Simulation summary

- vacancy-ordered double perovskite Rb2TiCl6 (Fm-3m), (111) surface, 17.7 Å film: PBE avg. NN distance rNN 2.625 angstrom, film thickness measured between the outermost atomic centers 14.63 angstrom, shortest interatomic distance d_min 2.344 angstrom
- MoSSe, P on the S site (P_{S}) in a sheet, doped with 25% phosphorus: r2SCAN E_vac − EF 5.8 eV